DFT results

Q: What does HSE06 give for Br$_6$KMnPb (No. 163)?
A: The sizes of the largest moments within atomic spheres (Mn) is 4.55 μB and the sizes of the largest moments within atomic spheres (Pb) is 0.17 μB.

Q: What does HSE06 give for Cl$_6$CsDyMn (No. 149) (remark: 4f moments left out)?
A: The sizes of the largest moments within atomic spheres (Mn) is 4.51 μB.

Q: What does HSE06 give for As$_3$K$_2$Mn$_3$O$_{12}$ (No. 15)?
A: The sizes of the largest moments within atomic spheres (Mn) is 4.25 μB.

Task: estimate the HSE06 result for Ce4ThN5 (I4/m).
Answer: sizes of the largest moments within atomic spheres (Ce) 0.90 μB

Q: What does HSE06 give for SrY3Fe4O12 (Pm)?
A: The sizes of the largest moments within atomic spheres (Fe) is 3.91 μB and the sizes of the largest moments within atomic spheres (O) is 0.14 μB.

Q: What does HSE06 give for Br$_{15}$MnPa$_6$ (No. 229)?
A: The sizes of the largest moments within atomic spheres (Pa) is 1.02 μB and the sizes of the largest moments within atomic spheres (Mn) is 0.91 μB.

Task: estimate the HSE06 result for C$_{12}$H$_{18}$CuN$_4$O$_4$ (No. 4).
Answer: sizes of the largest moments within atomic spheres (Cu) 0.69 μB

Q: What does HSE06 give for Fe$_2$GeO$_5$ (No. 2)?
A: The sizes of the largest moments within atomic spheres (Fe) is 4.05 μB and the sizes of the largest moments within atomic spheres (O) is 0.16 μB.